Computed values

| Formula | Symmetry | Method | Largest atomic moment [μB] | Magnetisation [T] | Size of the spin polarisation at Fermi level [%] | Lead of parallel spins over the best other order [meV per magnetic atom] |
|---|---|---|---|---|---|---|
| Ta-Co-Ga compound Ta₂Co₃Ga | #194 | DFT (r2SCAN) | 1.87 | 0.89 | 11 | 23 |